monoclinic ZrO2 (space group P21/c), Ta on Zr's site next to interstitial O, charge 0, spin 1/2, about C1 symmetry, nucleus: Zr with 8 O at 2.08 to 2.36 Å, 2.11 Å from the atom with the most spin | r2SCAN on HSE06 geometries (remark: this charge is never the stable one; the isotropic part is numerically unsure by about 3 MHz; the isotropic part lacks core polarization; in a test radical the isotropic part was over 25% off the all-electron value) | ⁹¹Zr Fermi contact term A_iso: 14.4 MHz
ordered Hf0.5Zr0.5O2 (space group Pc), complex of Al incorporated on the Hf sublattice and Ta incorporated on the Hf sublattice, polar orthorhombic phase, Hf and Zr in alternate (001) planes, charge -1, spin 1/2, about C1 symmetry, nucleus: Zr with 7 O at 2.08 to 2.29 Å, 3.39 Å from the atom with the most spin | r2SCAN on HSE06 geometries (remark: hardly checked against measurements for such a metal; the isotropic part is numerically unsure by about 3 MHz; the isotropic part lacks core polarization; in a test radical the isotropic part was over 25% off the all-electron value) | ⁹¹Zr Fermi contact term A_iso: -3.76 MHz